Simulation summary

[GGA-PBEsol] NbTaAl (P63/mmc): ΔEf = -0.16 eV/atom